Calculations on PtF6 adsorbed on Si-terminated PtSi(011) (axes b < a < c) precovered with 2.5 H per nm² (1.58 nm² cell) with rev-vdW-DF2 (remark: it may split as it lands) yield a nearest-neighbour F_ads–Si_surf distance of 1.68 Å and a longest platinum-fluorine bond length in the adsorbate of 2.23 Å.
With rev-vdW-DF2, we obtain for atomic F adsorbate on Si-terminated tetragonal MoSi2(112) with a preadsorbed F density of 16.9 per nm² (surface cell area 1.24 nm²) (remark: the surface itself rearranges; the layer has a lower arrangement that the search missed; may include a further rebuilding of the surface) a nearest-neighbour F_ads–Si_surf distance of 1.59 Å.
With rev-vdW-DF2, we obtain for F(ads) on WSi2(112) (tetragonal, Si termination, Si precoverage 14.5 nm⁻²) (surface cell area 1.24 nm²) (remark: the surface itself rearranges; the search may have missed a lower arrangement of the layer) a nearest-neighbour F_ads–Si_surf distance of 1.63 Å.
Calculations on atomic F adsorbed on Si-terminated MnP-type RhSi(011) (axes b < a < c) precovered with 10.1 F per nm² (surface cell area 1.58 nm²) with rev-vdW-DF2 (remark: the surface itself rearranges; the layer has a lower arrangement that the search missed; may include a further rebuilding of the surface) yield a nearest-neighbour F_ads–Si_surf distance of 1.64 Å.